Simulation summary

HfS<sub>4</sub>Zr (No. 164) by PET-OMat-S+D3(BJ) (machine-learned potential) → elastic constant C44 14.29 GPa, Poisson's ratio (Hill average) 0.222
Ca<sub>3</sub>GeS (No. 62) by r²SCAN → mean electron effective mass 0.99 m_e
Al<sub>2</sub>Si<sub>2</sub>Sr (No. 164) by PET-OMat-S (machine-learned potential) → volume 22.9 Å³/atom
MoSeTe (No. 160) by PBE+D3(BJ) → bulk modulus 54 GPa
As<sub>2</sub>Ga<sub>2</sub>In<sub>2</sub>PSb (No. 25), +1.6% uniaxial strain parallel to [001] by HSE → calculated band gap 0.56 eV
4H-ZnS (P63mc) by PW91 → hole mass (harmonic mean over directions) 0.399 m_e; vs experiment: ZnS (phase not stated): hole mass 0.58 m_e
Al<sub>2</sub>InN<sub>3</sub> (No. 36), biaxially strained by +1% in the (001) plane by r²SCAN → calculated smallest direct gap 2.639 eV
In2GaAlO6 (P-6m2, hexagonal), +2.25% uniaxial deformation along [0001] by GGA-PBE → volume 11.9 Å³/atom
Cr<sub>2</sub>In<sub>4</sub>Sc<sub>5</sub> (No. 55) by GGA-PBE → volume 21.2 Å³/atom
AlGa<sub>3</sub>P<sub>4</sub> (No. 215), biaxially strained by +1.5% in the (001) plane by GFN1-xTB (tight binding) (remark: without LO-TO splitting) → highest zone-center phonon frequency 352 cm-1
Al<sub>2</sub>LaLuO<sub>6</sub> (No. 121) by GGA-PBE → volume 10.7 Å³/atom
CuSbTe<sub>2</sub> (No. 160) by LDA → volume 30.3 Å³/atom
InAlO3 (R3c), +0.5% biaxial strain in the (0001) plane by GGA-PBE → volume 10.6 Å³/atom
BiCdLi (No. 216) by PET-OMat-S (machine-learned potential) → longitudinal speed of sound in a polycrystal 3.147 km/s, transverse speed of sound in a polycrystal 1.753 km/s, elastic Debye temperature 191.6 K
Ba<sub>2</sub>O<sub>6</sub>SnTi (No. 123), at a pressure of 8 GPa by vdW-DF → volume 13.7 Å³/atom
InN<sub>2</sub>Y (No. 160) by WC → volume 16.9 Å³/atom
Cl<sub>6</sub>CrK<sub>3</sub>Na (No. 166), at a pressure of 2 GPa by GGA-PBEsol → net magnetic moment 0.36 μB/atom
O<sub>6</sub>PbSr<sub>2</sub>Zr (No. 38) by GGA-PBE → volume 15.3 Å³/atom
W2N (P-31m) by MACE-MPA-0 (machine-learned potential) → formation energy -0.14 eV/atom; vs experiment: W2N (Fm-3m): formation enthalpy -17 kcal/mol (298 K)
CrF<sub>7</sub>Sb (No. 11) by r²SCAN → largest spin moment on one atom 3.710 μB
Mg3Au (P63/mmc), -1.6% biaxial strain in the (0001) plane by GGA-PBE → lattice constant a 4.631 Å, lattice constant c 8.594 Å, density 5.615 g/cm³, mean distance to the nearest neighbour 2.743 Å, shortest distance from Mg to its first shell of neighbours 2.674 Å, longest distance from Mg to its first shell of neighbours 3.058 Å; vs experiment: unstrained Mg3Au (DO18, P63/mmc): a = 4.64, c = 8.46 Å
Ga<sub>3</sub>SeTe<sub>2</sub>, nanosheet by PBE0@PBE → calculated band gap 2.71 eV
HgO<sub>2</sub>Zn (No. 65), +2.4% uniaxial strain parallel to [100] by LDA → energy relative to the unstrained cell 1.565 meV/atom, uniaxial stress, positive in tension 1.599 GPa
AlLi<sub>2</sub>NiO<sub>4</sub> (No. 12), biaxially strained by -1.5% in the (001) plane by GGA-PBE → density of states within about 0.2 eV of the Fermi level 0.288 states/eV per atom, spin polarisation near the Fermi level 100 %, largest spin moment on one atom 0.776 μB